MnMoSb (F-43m, cubic) | r²SCAN | largest spin magnetic moment in an atom-centered sphere: 0.93 μB
Ca2FeAlPO3 (P4/nmm) | r²SCAN | Pugh's ratio B/G: 1.45 | longitudinal wave speed cL: 7.31 km s⁻¹ | vt: 4.38 km s⁻¹ | average sound velocity: 4.85 km s⁻¹ | characteristic Debye temperature Θ: 617 K | κph,min: 1.6 W m⁻¹ K⁻¹
Rb2PuI4Cl2 (C2/m) | r2SCAN+U | EFG tensor eigenvalue Vzz for Rb: -1.23 ×10²¹ V/m² | asymmetry parameter of the electric field gradient at Rb: 0.54 | magnitude of the Rb quadrupole coupling constant: 3.98 MHz | highest-frequency Rb NQR line: 2.09 MHz | EFG tensor eigenvalue Vzz for I: 19.1 ×10²¹ V/m² | asymmetry parameter of the electric field gradient at I: 0.39
Y2Sn (Pnma) | r²SCAN | interband part of Im ε(ω) at a photon energy of 0.5 eV: 34 | interband part of Im ε(ω) at a photon energy of 0.75 eV: 36 | interband part of Im ε(ω) at a photon energy of 1 eV: 29 | interband part of Im ε(ω) at a photon energy of 1.25 eV: 22 | interband part of Im ε(ω) at a photon energy of 1.5 eV: 20 | interband part of Im ε(ω) at a photon energy of 2 eV: 19
BiSr4Se2I (P2/m, monoclinic) | r2SCAN+rVV10 | E_form: -1.9 eV per atom
Mn3Rh4Si (I4/mmm) | r2SCAN + spin-orbit coupling | magneto-crystalline anisotropy energy density K_MCA: 0.48 MJ/m³ | magnetic anisotropy energy (MAE): 0.11 meV per magnetic atom | magnetic anisotropy field HK: 0.85 T | κ (magnetic hardness): 0.54 | theoretical maximum energy product: 409 kJ/m³ | spin-only saturation magnetization μ₀M_s: 1.43 T
Sc6C2OS3 (C2/m, monoclinic) | r²SCAN | mean atomic volume: 15 Å3/atom
ScVN2 (P63/mmc) | r²SCAN | hydrostatic bulk modulus: 271 GPa
Ti8C3N3S2 (P-3m1, trigonal) | r²SCAN | Ti 3d projected DOS at the Fermi level (states/eV per Ti atom): 0.51 | C 2p projected DOS at the Fermi level (states/eV per C atom): 0.061 | N 2p projected DOS at the Fermi level (states/eV per N atom): 0.059 | S 3p projected DOS at the Fermi level (states/eV per S atom): 0.051
Zn4ZrMg (P6/mmm, hexagonal) | r²SCAN | ε1 at 633 nm: 8.0 | Im(ε) at 633 nm: 19
CuSb3(PO4)6 (R3) | r²SCAN | elastic tensor component C11: 139 GPa | elastic tensor component C12: 23.8 GPa | elastic tensor component C13: 54.3 GPa | elastic tensor component C33: 121 GPa | elastic tensor component C44: 57.7 GPa | elastic tensor component C14: -8.2 GPa
CuMgSi2P4 (I-4, tetragonal) | r²SCAN | EFG tensor eigenvalue Vzz for Mg: 0.86 ×10²¹ V/m² | asymmetry parameter of the electric field gradient at Mg: 0.00 | magnitude of the Mg quadrupole coupling constant: 4.13 MHz | highest-frequency Mg NQR line: 1.24 MHz | EFG tensor eigenvalue Vzz for Cu: -0.58 ×10²¹ V/m² | asymmetry parameter of the electric field gradient at Cu: 0.00
TlBSe3 (Cc, monoclinic) | r²SCAN | elastic tensor component C46: -3.1 GPa
MoCrYO6 (P-31c, trigonal) | HSE | largest unsigned sphere-projected magnetic moment among chromium sites: 2.43 μB
PtIn4Ga (I41/amd) | r²SCAN | interband part of Im ε(ω) at a photon energy of 0.5 eV: 74 | interband part of Im ε(ω) at a photon energy of 0.75 eV: 41 | interband part of Im ε(ω) at a photon energy of 1 eV: 27 | interband part of Im ε(ω) at a photon energy of 1.25 eV: 22 | interband part of Im ε(ω) at a photon energy of 1.5 eV: 27 | interband part of Im ε(ω) at a photon energy of 2 eV: 38
Sc8Ge3SiTe4 (R-3m, rhombohedral) | HSE | calculated band-gap energy: 0.0 eV
Ir5MnNb2 (Amm2, orthorhombic) | r²SCAN | plasma frequency ωp: 2.79 eV | vF,rms: 3.44 ×10⁵ m/s | product of resistivity and mean free path: 23.4 ×10⁻¹⁶ Ω m² | ωp,min: 2.08 eV | largest principal plasma frequency: 3.16 eV | electrical resistivity times electron mean free path (ρ·λ) for transport along the best axis: 17.5 ×10⁻¹⁶ Ω m²
fcc Fe (Fm-3m, cubic) | r²SCAN | density of electronic states at εF: 0.76 per eV per atom
Cs3RbZn2Cl8 (P-3m1) | r2SCAN+rVV10 | calculated band-gap energy: 5.2 eV
KAmSe4 (P4/nbm) | r2SCAN+rVV10 | density of electronic states at εF: 0.32 per eV per atom
AlSm3C (Pm-3m, cubic) | r²SCAN | solar absorptance αs (opaque): 51 % | luminous transmittance T_lum for a 10 nm thin film: 24 % | average imaginary part of the interband relative permittivity (800–2500 nm): 22
Pt3NiCo4 (Immm, orthorhombic) | r²SCAN | average QTAIM atomic volume of Co: 10.2 Å³ | average QTAIM atomic volume of Ni: 10.2 Å³ | average QTAIM atomic volume of Pt: 16.8 Å³
SnPd3 (Pmmn, orthorhombic) | r²SCAN | absorption cross section per unit volume of a small sphere in water from 400 to 700 nm: 22 μm²/μm³ | absorption cross section per unit volume of a small sphere in water from 700 to 1350 nm: 5.5 μm²/μm³
SnSbAs (Imm2), 121Sb Mössbauer spectrum | r2SCAN+rVV10 | ⟨δ⟩ relative to InSb: -2.44 mm/s